First-principles data

When a Zn atom (bonded to 4 O; 3.58 Å from the defect) at interstitial H (charge +1; as a hydroxyl; nearest metals Zn at 2.3 Å, Ga at 2.4 Å, Zn at 2.8 Å, In at 3.0 Å and Ga at 3.1 Å) in amorphous InGaZnO4 (a-InGaZnO4) is calculated with r2SCAN (remark: such values missed their lab check; a learned potential made the glass; the structure isn't a minimum in HSE06; includes a lasting rearrangement of the glass), the quadrupole coupling C_Q of ⁶⁷Zn is 24.3 MHz and the field-gradient asymmetry η is 0.26.